DFT results

Ir₇NiGe₄ (space group C2/m, monoclinic) | LDA (remark: doubtful: it includes the strain energy of another functional's geometry) | heat of formation -0.1 eV per atom
Cs2CaZn2S4 (space group C2/m) | r²SCAN | heat of formation -1.5 eV per atom
AgAlSiSe₄ (space group I4̄, tetragonal) | r²SCAN | heat of formation -0.6 eV per atom
Co₈Au (space group I4/mmm, tetragonal) | HSE06 (remark: doubtful: it includes the strain energy of another functional's geometry) | heat of formation 0.0 eV per atom